First-principles data

## PbBr2 (P3m1), atomically thin sheet, 1-layer slab
rVV10 results
ionization potential: 7.13 eV

## WSTe (P63mc), atomically thin sheet, 2-layer
optB88-vdW results
remark: doubtful
ionization potential: 3.17 eV

## ordered Zr0.5Ti0.5O2(001) surface (P21), film thickness 5.1 Å
vdW-DF-C09 results
ionization potential: 4.40 eV

## ordered Ge0.25Si0.75(11-20) surface (R3m), 5.9-Å-thick slab passivated with hydrogen
HSE06@PBE results
ionization potential: 5.20 eV